gaseous InMe, name: methylindium
functional: ωB97M-V//ωB97X-D3(BJ)
remark: more diffuse functions might bind the anion more
In 5p AO contribution to the excess-electron MO (optimized anion): 98 %
r_rms (added-electron orbital, anion at its optimized geometry): 3.0 Å